alpha-SrSiO3 (C2/c), +2.4% uniaxial strain along [010]
functional: rigid-ion Morse (force field)
strain energy: 1.237 meV atom⁻¹
uniaxial stress (tension positive): 1.072 GPa

HfAu5Zn4 (P4/mmm), +2% biaxial strain in the (001) plane
functional: MACE-MPA-0 (machine-learned potential)
strain energy: 2.952 meV atom⁻¹
mean in-plane normal stress in the tension-positive convention: 1.438 GPa

Cd2SeTe (P3m1), +3% shear strain between [0001] and [11-20]
functional: DFT (LDA)
strain energy: 1.062 meV atom⁻¹
τ: 0.372 GPa

Co2NiCu (P2_1/m), +1.5% uniaxial strain along [100]
functional: EAM (force field)
strain energy: 1.420 meV atom⁻¹
uniaxial stress (tension positive): 2.674 GPa